DFT results

1. tetragonal Ba3HfS5 [I4/mcm, tetragonal]: r2SCAN with spin–orbit coupling valence spin splitting 0.00 meV, valence spin splitting coefficient α 0.00 eV Å, conduction spin splitting 0.00 meV, conduction spin splitting coefficient α 0.00 eV Å
2. palmierite (potassium lead sulfate): r2SCAN with spin–orbit coupling valence spin splitting 0.00 meV, valence spin splitting coefficient α 0.00 eV Å, conduction spin splitting 0.00 meV, conduction spin splitting coefficient α 0.00 eV Å
3. monoclinic Li2Tl3InBr6 [C2/m, monoclinic]: r2SCAN with spin–orbit coupling valence spin splitting 0.00 meV, valence spin splitting coefficient α 0.00 eV Å, conduction spin splitting 0.00 meV, conduction spin splitting coefficient α 0.00 eV Å
4. Al2CO [R-3m]: r2SCAN with spin–orbit coupling valence spin splitting 0.00 meV, valence spin splitting coefficient α 0.00 eV Å, conduction spin splitting 0.00 meV, conduction spin splitting coefficient α 0.00 eV Å
5. tetragonal KAtBr4 [I4/mcm, tetragonal]: r2SCAN with spin–orbit coupling valence spin splitting 0.00 meV, valence spin splitting coefficient α 0.00 eV Å, conduction spin splitting 0.00 meV, conduction spin splitting coefficient α 0.00 eV Å
6. orthorhombic thallium tin trichloride [Cmcm, orthorhombic]: r2SCAN with spin–orbit coupling valence spin splitting 0.00 meV, valence spin splitting coefficient α 0.00 eV Å, conduction spin splitting 0.00 meV, conduction spin splitting coefficient α 0.00 eV Å
7. trigonal SrPbZn2O2S2 [P3m1, trigonal]: r2SCAN with spin–orbit coupling valence spin splitting 11 meV, conduction spin splitting 7 meV, conduction spin splitting coefficient α 0.28 eV Å
8. monoclinic ordered Mg0.5Zn0.5Br2 [C2/m, monoclinic]: r2SCAN with spin–orbit coupling valence spin splitting 0.00 meV, valence spin splitting coefficient α 0.00 eV Å, conduction spin splitting 0.00 meV, conduction spin splitting coefficient α 0.00 eV Å
9. tetragonal Li6NI2Br [I4/m, tetragonal]: r2SCAN with spin–orbit coupling valence spin splitting 0.00 meV, valence spin splitting coefficient α 0.00 eV Å, conduction spin splitting 0.00 meV, conduction spin splitting coefficient α 0.00 eV Å
10. rhombohedral CdInAsS [R3m, rhombohedral]: r2SCAN with spin–orbit coupling valence spin splitting 0.00 meV, conduction spin splitting 0.00 meV, conduction spin splitting coefficient α 0.17 eV Å
11. orthorhombic Y3ScO6 [Cmc21, orthorhombic]: r2SCAN with spin–orbit coupling valence spin splitting 4 meV, conduction spin splitting 0.00 meV
12. monoclinic CsNbS3 [P21/m, monoclinic]: r2SCAN with spin–orbit coupling valence spin splitting 0.00 meV, valence spin splitting coefficient α 0.00 eV Å, conduction spin splitting 0.00 meV, conduction spin splitting coefficient α 0.00 eV Å
13. orthorhombic CsHgAlF6 [Imma, orthorhombic]: r2SCAN with spin–orbit coupling valence spin splitting 0.00 meV, valence spin splitting coefficient α 0.00 eV Å, conduction spin splitting 0.00 meV, conduction spin splitting coefficient α 0.00 eV Å
14. rhombohedral Ba2Mg(BO3)2 [R-3m, rhombohedral]: r2SCAN with spin–orbit coupling valence spin splitting 0.00 meV, valence spin splitting coefficient α 0.00 eV Å, conduction spin splitting 0.00 meV, conduction spin splitting coefficient α 0.00 eV Å
15. K-phase YSiO2N [C2/c]: r2SCAN with spin–orbit coupling valence spin splitting 0.00 meV, valence spin splitting coefficient α 0.00 eV Å, conduction spin splitting 0.00 meV, conduction spin splitting coefficient α 0.00 eV Å
16. trigonal CsLaMgBr6 [P-31c, trigonal]: r2SCAN with spin–orbit coupling valence spin splitting 0.00 meV, valence spin splitting coefficient α 0.00 eV Å, conduction spin splitting 0.00 meV, conduction spin splitting coefficient α 0.00 eV Å